First-principles data

[r2SCAN+rVV10] ReOsO6, isolated sheet, +0.8% biaxial strain in its plane: density of states N(E) averaged over approximately E_F ± 0.2 eV = 0.273 states/eV per atom, spin polarization around the Fermi energy = 28.38 %, largest on-site spin moment = 0.679 Bohr magnetons
[PBEsol] Ru3MoNbV in P4mm: density of states N(E) averaged over approximately E_F ± 0.2 eV = 0.999 states/eV per atom
[MS0] Pb4PBiS in I4mm, at 1 GPa (remark: doubtful): density of states N(E) averaged over approximately E_F ± 0.2 eV = 0.131 states/eV per atom
[HSE06] BAl3N3Sb in P3m1: density of states N(E) averaged over approximately E_F ± 0.2 eV = 0.127 states/eV per atom
[SCAN] La2Pd2Ag in Cmmm, -3% biaxial strain in the (001) plane: density of states N(E) averaged over approximately E_F ± 0.2 eV = 0.650 states/eV per atom
[r2SCAN] TiRuLa2O6 in P4/mmm: density of states N(E) averaged over approximately E_F ± 0.2 eV = 0.258 states/eV per atom
[HSEsol] Ni3Co4Ag in P3m1, -1.5% biaxial strain in the (0001) plane (remark: doubtful: the run may have ended in a false, metastable or unconverged electronic or spin state): density of states N(E) averaged over approximately E_F ± 0.2 eV = 0.267 states/eV per atom, spin polarization around the Fermi energy = -22.31 %, largest on-site spin moment = 2.141 Bohr magnetons
[PBEsol] AlV3C2N2 in P-6m2: density of states N(E) averaged over approximately E_F ± 0.2 eV = 0.599 states/eV per atom, spin polarization around the Fermi energy = -1.15 %, largest on-site spin moment = 0.243 Bohr magnetons